Calculated properties

formula; system; theory; remark; result
bare Ru(0001) slab; "reaction [C4H10Si]* + Ru(tmm)(CO)3 → [C4H10Si]Ru(tmm)(CO)2* + CO (Ru(tmm)(CO)3 = tricarbonyl(trimethylenemethane)ruthenium) at a full inhibitor layer of butylsilane (bound by SiH3(nBu) → SiC4H10* + H2; 6.3 per nm²), 1.57 nm² periodic slab, gas held at 10 Pa"; transition-state theory on optB88-vdW//r²SCAN+rVV10; "not checked against measurements; from a constrained structure, not a true saddle; the final products' energy is unknown; the reference layer relaxed to a lower form; with estimated vibrations"; "log10 of the net rate per site in s⁻¹ at 150 °C, ignoring competing reactions -105.7; log10 of the net rate per site in s⁻¹ at 250 °C, ignoring competing reactions -85.7; log10 of the net rate per site in s⁻¹ at 350 °C, ignoring competing reactions -72.1"
bare Cu(111); reaction Hf(MeCp)2Me2 → Hf(MeCp)Me2* + MeCp* (Hf(MeCp)2Me2 = dimethylbis(methylcyclopentadienyl)hafnium), 1.48 nm² cell; RPBE//r²SCAN+rVV10; "r2SCAN+rVV10 missed its lab check on barriers; the saddle may be that of another motion"; "energy barrier with respect to the adsorbed state 2.05 eV; transition-state level, with the zero of energy at the separated reactants 2.68 eV"
clean TiN(100) surface; "reaction [C11H19O2]* + Mo(CO)6 → [C11H19O2]Mo(CO)5* + CO at a full inhibitor layer of 2,2,6,6-tetramethyl-3,5-heptanedione (enol) (bound by Hthd → C11H19O2* + ½ H2; 1.7 per nm²), less one molecule per cell,, 1.78 nm² periodic slab, gas held at 10 Pa"; transition-state theory on r²SCAN+rVV10; "not checked against measurements; a lower path may exist; from a constrained structure, not a true saddle; its electronic state is in doubt; with estimated vibrations"; "Arrhenius activation energy of the reaction from the adsorbed state at 250 °C 3.95 eV; log10 of the pre-exponential factor for the reaction from the adsorbed state in s⁻¹ at 250 °C 13.1; decadic logarithm of the rate coefficient in s⁻¹ for reaction out of the adsorbed state at 250 °C -25.0; decadic logarithm of the reaction probability per incident molecule at 250 °C -27.8"
methylated a-SiO2 (SiOCH model) with 2.8 Si-CH3 and 1.4 OH per nm²; reaction O-H* + Mn(EtCp)2 → O-Mn(EtCp)* + EtCpH (Mn(EtCp)2 = bis(ethylcyclopentadienyl)manganese), slab cell with a surface area of 1.45 nm²; rev-vdW-DF2//r²SCAN+rVV10; "not checked against measurements; one patch of a glass that a learned potential made; the slab may have a lower form"; by-product desorption energy 0.77 eV
amorphous HfO2 film surface with an areal OH density of 6.7/nm²; "reaction Hf(NMe2)4 → HfC8H24N4(H)* (in which the surface's O-H bond parts, with what it took from the surface in brackets; Hf(NMe2)4 = tetrakis(dimethylamido)hafnium) at a full inhibitor layer of (3-aminopropyl)triethoxysilane (bound by APTES + H* → SiC7H18NO2* + C2H6O; 1.7 per nm²), less one molecule per cell,, 1.19 nm² periodic slab, gas held at 10 Pa"; transition-state theory on ωB97M-V//r²SCAN+rVV10; "not checked against measurements; from a constrained structure, not a true saddle; one patch of a glass that a learned potential made; the reference layer relaxed to a lower form; with estimated vibrations"; decadic logarithm of the rate coefficient in s⁻¹ for reaction out of the adsorbed state at 250 °C 8.6
bare W(110); "reaction MoO2Cl2 → MoO2Cl2* (between the inhibitors) at a full inhibitor layer of ethanol (bound by EtOH → C2H5O* + ½ H2; 6.7 per nm²), less one molecule per cell,, 1.48 nm² cell, gas at 10 Pa"; transition-state theory on rev-vdW-DF2//r²SCAN+rVV10; "not checked against measurements; from a constrained structure, not a true saddle; the adsorbed precursor is ionized, so this holds only at about one per cell; the inhibitors move aside, over an unknown barrier; the reference layer relaxed to a lower form; the top may be a constrained point on the way into the layer; with estimated vibrations"; decadic logarithm of the rate coefficient in s⁻¹ for reaction out of the adsorbed state at 400 °C 7.5
bare Co(0001); "bis(cyclopentadienyl)cobalt adsorbed on a full inhibitor layer of acetic acid (bound by AcOH → C2H3O2* + ½ H2; 6.8 per nm²), less one molecule per cell,, 1.47 nm² cell"; transition-state theory on optB88-vdW//r²SCAN+rVV10; "not checked against measurements; its electronic state is in doubt; the inhibitors move aside, over an unknown barrier; with estimated vibrations"; "Arrhenius E_a for molecular desorption at 250 °C 0.79 eV; log10(k_des/s⁻¹) for molecular desorption at 150 °C 7.0; log10(k_des/s⁻¹) for molecular desorption at 250 °C 8.8; log10(k_des/s⁻¹) for molecular desorption at 350 °C 10.0"